Simulation summary

tetragonal SnIn3La4 (I4/mmm) was studied in r2SCAN (remark: elastically unstable), where its density equals 6.83 g/cm³.

hexagonal Zn3Pt2NiLa3 (P-62m) was studied in r2SCAN, where its states at the Fermi level equals 0.71 per eV per atom.